* Ba-Sc-Pd compound BaScPd2 in Pmmn: r2SCAN+rVV10 majority-minus-minority spin polarisation of the current 0.00 %, r.m.s. velocity on the Fermi surface 4.11 10⁵ m/s, smallest unscreened plasma frequency for any polarisation direction 2.48 eV, bulk resistivity times mean free path, ρ0λ 22.6 10⁻¹⁶ Ω m², (ρλ)_min (best transport axis) 16.2 10⁻¹⁶ Ω m², resistivity × electron MFP, worst axis 35.3 10⁻¹⁶ Ω m²
* Au-In-Ga compound Au2InGa2 in P63/mmc: r2SCAN+rVV10 majority-minus-minority spin polarisation of the current 0.00 %, r.m.s. velocity on the Fermi surface 10.21 10⁵ m/s, smallest unscreened plasma frequency for any polarisation direction 4.61 eV, bulk resistivity times mean free path, ρ0λ 12.5 10⁻¹⁶ Ω m², (ρλ)_min (best transport axis) 10.1 10⁻¹⁶ Ω m², resistivity × electron MFP, worst axis 23.5 10⁻¹⁶ Ω m²
* CrB-type YSi: DFT (r2SCAN) majority-minus-minority spin polarisation of the current 0.00 %, smallest unscreened plasma frequency for any polarisation direction 2.05 eV, maximum directional plasma frequency ωp,max 5.57 eV, bulk resistivity times mean free path, ρ0λ 17.8 10⁻¹⁶ Ω m², (ρλ)_min (best transport axis) 8.2 10⁻¹⁶ Ω m², resistivity × electron MFP, worst axis 58.2 10⁻¹⁶ Ω m²
* Ti-Nb-Pd compound Ti2NbPd in P4/mmm: DFT (r2SCAN) majority-minus-minority spin polarisation of the current 0.00 %, smallest unscreened plasma frequency for any polarisation direction 3.94 eV, maximum directional plasma frequency ωp,max 5.49 eV, bulk resistivity times mean free path, ρ0λ 9.3 10⁻¹⁶ Ω m², (ρλ)_min (best transport axis) 7.8 10⁻¹⁶ Ω m², resistivity × electron MFP, worst axis 15.0 10⁻¹⁶ Ω m²
* ordered Zr0.25Ti0.75C in Cmmm: DFT (r2SCAN) majority-minus-minority spin polarisation of the current 0.00 %, smallest unscreened plasma frequency for any polarisation direction 3.44 eV, maximum directional plasma frequency ωp,max 3.62 eV, bulk resistivity times mean free path, ρ0λ 26.5 10⁻¹⁶ Ω m², (ρλ)_min (best transport axis) 23.9 10⁻¹⁶ Ω m², resistivity × electron MFP, worst axis 28.9 10⁻¹⁶ Ω m²
* strontium zinc germanide (Sr2Zn3Ge) in Pmm2: DFT (r2SCAN) majority-minus-minority spin polarisation of the current 0.00 %, smallest unscreened plasma frequency for any polarisation direction 3.71 eV, maximum directional plasma frequency ωp,max 4.25 eV, bulk resistivity times mean free path, ρ0λ 18.8 10⁻¹⁶ Ω m², (ρλ)_min (best transport axis) 16.9 10⁻¹⁶ Ω m², resistivity × electron MFP, worst axis 20.4 10⁻¹⁶ Ω m²
* calcium sulfide (Ca4S3) in I-43d: r2SCAN+rVV10 majority-minus-minority spin polarisation of the current 100 %, r.m.s. velocity on the Fermi surface 2.21 10⁵ m/s, smallest unscreened plasma frequency for any polarisation direction 1.58 eV, bulk resistivity times mean free path, ρ0λ 47.9 10⁻¹⁶ Ω m², (ρλ)_min (best transport axis) 47.9 10⁻¹⁶ Ω m², resistivity × electron MFP, worst axis 47.9 10⁻¹⁶ Ω m²
* Ti-Mo compound TiMo3 in Immm: DFT (r2SCAN) majority-minus-minority spin polarisation of the current 0.00 %, smallest unscreened plasma frequency for any polarisation direction 5.16 eV, maximum directional plasma frequency ωp,max 6.66 eV, bulk resistivity times mean free path, ρ0λ 8.8 10⁻¹⁶ Ω m², (ρλ)_min (best transport axis) 7.4 10⁻¹⁶ Ω m², resistivity × electron MFP, worst axis 11.5 10⁻¹⁶ Ω m²
* ZnHf4N3 in P63/mmc: DFT (r2SCAN) majority-minus-minority spin polarisation of the current 0.00 %, smallest unscreened plasma frequency for any polarisation direction 3.09 eV, maximum directional plasma frequency ωp,max 3.39 eV, bulk resistivity times mean free path, ρ0λ 19.1 10⁻¹⁶ Ω m², (ρλ)_min (best transport axis) 17.9 10⁻¹⁶ Ω m², resistivity × electron MFP, worst axis 22.1 10⁻¹⁶ Ω m²
* A15 Ti3Ir: DFT (r2SCAN) majority-minus-minority spin polarisation of the current 9 %, smallest unscreened plasma frequency for any polarisation direction 3.23 eV, maximum directional plasma frequency ωp,max 3.23 eV, bulk resistivity times mean free path, ρ0λ 13.0 10⁻¹⁶ Ω m², (ρλ)_min (best transport axis) 13.0 10⁻¹⁶ Ω m², resistivity × electron MFP, worst axis 13.0 10⁻¹⁶ Ω m²
* Y2MgCu2 in P4/mbm: DFT (r2SCAN) majority-minus-minority spin polarisation of the current 0.00 %, smallest unscreened plasma frequency for any polarisation direction 4.00 eV, maximum directional plasma frequency ωp,max 4.06 eV, bulk resistivity times mean free path, ρ0λ 11.9 10⁻¹⁶ Ω m², (ρλ)_min (best transport axis) 11.1 10⁻¹⁶ Ω m², resistivity × electron MFP, worst axis 12.3 10⁻¹⁶ Ω m²
* scandium indium nitride (Sc2InN) in P63/mmc: DFT (r2SCAN) majority-minus-minority spin polarisation of the current 0.00 %, smallest unscreened plasma frequency for any polarisation direction 1.88 eV, maximum directional plasma frequency ωp,max 5.01 eV, bulk resistivity times mean free path, ρ0λ 13.6 10⁻¹⁶ Ω m², (ρλ)_min (best transport axis) 9.9 10⁻¹⁶ Ω m², resistivity × electron MFP, worst axis 54.0 10⁻¹⁶ Ω m²
* Mo-Ru compound Mo4Ru in R-3m: DFT (r2SCAN) majority-minus-minority spin polarisation of the current 0.00 %, smallest unscreened plasma frequency for any polarisation direction 6.33 eV, maximum directional plasma frequency ωp,max 6.63 eV, bulk resistivity times mean free path, ρ0λ 6.5 10⁻¹⁶ Ω m², (ρλ)_min (best transport axis) 6.2 10⁻¹⁶ Ω m², resistivity × electron MFP, worst axis 7.3 10⁻¹⁶ Ω m²
* Zr2CoGa8 in P4/mmm: DFT (r2SCAN) majority-minus-minority spin polarisation of the current 0.00 %, smallest unscreened plasma frequency for any polarisation direction 3.31 eV, maximum directional plasma frequency ωp,max 5.61 eV, bulk resistivity times mean free path, ρ0λ 14.0 10⁻¹⁶ Ω m², (ρλ)_min (best transport axis) 11.3 10⁻¹⁶ Ω m², resistivity × electron MFP, worst axis 26.5 10⁻¹⁶ Ω m²
* Sb3Te2Se2 in C2/m: r2SCAN+rVV10 majority-minus-minority spin polarisation of the current 0.00 %, r.m.s. velocity on the Fermi surface 7.48 10⁵ m/s, smallest unscreened plasma frequency for any polarisation direction 2.85 eV, bulk resistivity times mean free path, ρ0λ 21.8 10⁻¹⁶ Ω m², (ρλ)_min (best transport axis) 14.9 10⁻¹⁶ Ω m², resistivity × electron MFP, worst axis 41.7 10⁻¹⁶ Ω m²
* thiospinel CuIr2S4: DFT (r2SCAN) majority-minus-minority spin polarisation of the current 0.00 %, smallest unscreened plasma frequency for any polarisation direction 2.28 eV, maximum directional plasma frequency ωp,max 2.28 eV, bulk resistivity times mean free path, ρ0λ 24.7 10⁻¹⁶ Ω m², (ρλ)_min (best transport axis) 24.7 10⁻¹⁶ Ω m², resistivity × electron MFP, worst axis 24.7 10⁻¹⁶ Ω m²
* Ni6ZnSb in P-6m2: DFT (r2SCAN) majority-minus-minority spin polarisation of the current 0.00 %, smallest unscreened plasma frequency for any polarisation direction 2.41 eV, maximum directional plasma frequency ωp,max 3.51 eV, bulk resistivity times mean free path, ρ0λ 16.9 10⁻¹⁶ Ω m², (ρλ)_min (best transport axis) 10.1 10⁻¹⁶ Ω m², resistivity × electron MFP, worst axis 25.4 10⁻¹⁶ Ω m²
* scandium hafnium nitride (Sc4HfN5) in R-3m: DFT (r2SCAN) majority-minus-minority spin polarisation of the current 0.00 %, smallest unscreened plasma frequency for any polarisation direction 3.43 eV, maximum directional plasma frequency ωp,max 4.51 eV, bulk resistivity times mean free path, ρ0λ 21.5 10⁻¹⁶ Ω m², (ρλ)_min (best transport axis) 18.2 10⁻¹⁶ Ω m², resistivity × electron MFP, worst axis 34.0 10⁻¹⁶ Ω m²
* Mn-Pt compound MnPt in P4/mmm: DFT (r2SCAN) majority-minus-minority spin polarisation of the current 0.00 %, smallest unscreened plasma frequency for any polarisation direction 2.60 eV, maximum directional plasma frequency ωp,max 2.64 eV, bulk resistivity times mean free path, ρ0λ 51.3 10⁻¹⁶ Ω m², (ρλ)_min (best transport axis) 51.2 10⁻¹⁶ Ω m², resistivity × electron MFP, worst axis 51.5 10⁻¹⁶ Ω m²
* Ca-Zn-Ga compound CaZnGa4 in P6/mmm: DFT (r2SCAN) majority-minus-minority spin polarisation of the current 0.00 %, smallest unscreened plasma frequency for any polarisation direction 5.40 eV, maximum directional plasma frequency ωp,max 7.79 eV, bulk resistivity times mean free path, ρ0λ 11.0 10⁻¹⁶ Ω m², (ρλ)_min (best transport axis) 9.5 10⁻¹⁶ Ω m², resistivity × electron MFP, worst axis 15.8 10⁻¹⁶ Ω m²
* Zr4CN in Imma: DFT (r2SCAN) majority-minus-minority spin polarisation of the current 19 %, smallest unscreened plasma frequency for any polarisation direction 3.13 eV, maximum directional plasma frequency ωp,max 3.26 eV, bulk resistivity times mean free path, ρ0λ 20.3 10⁻¹⁶ Ω m², (ρλ)_min (best transport axis) 19.7 10⁻¹⁶ Ω m², resistivity × electron MFP, worst axis 21.1 10⁻¹⁶ Ω m²
* C11b MoSi2: r2SCAN+rVV10 majority-minus-minority spin polarisation of the current 0.00 %, r.m.s. velocity on the Fermi surface 6.40 10⁵ m/s, smallest unscreened plasma frequency for any polarisation direction 2.17 eV, bulk resistivity times mean free path, ρ0λ 58.0 10⁻¹⁶ Ω m², (ρλ)_min (best transport axis) 49.0 10⁻¹⁶ Ω m², resistivity × electron MFP, worst axis 63.9 10⁻¹⁶ Ω m²
* ScHf4N4 in I4/m: DFT (r2SCAN) majority-minus-minority spin polarisation of the current 0.00 %, smallest unscreened plasma frequency for any polarisation direction 3.79 eV, maximum directional plasma frequency ωp,max 4.73 eV, bulk resistivity times mean free path, ρ0λ 16.1 10⁻¹⁶ Ω m², (ρλ)_min (best transport axis) 13.7 10⁻¹⁶ Ω m², resistivity × electron MFP, worst axis 17.6 10⁻¹⁶ Ω m²
* scandium germanide (ScGe) in Cmcm: DFT (r2SCAN) majority-minus-minority spin polarisation of the current 0.00 %, smallest unscreened plasma frequency for any polarisation direction 2.29 eV, maximum directional plasma frequency ωp,max 5.79 eV, bulk resistivity times mean free path, ρ0λ 15.8 10⁻¹⁶ Ω m², (ρλ)_min (best transport axis) 7.4 10⁻¹⁶ Ω m², resistivity × electron MFP, worst axis 50.1 10⁻¹⁶ Ω m²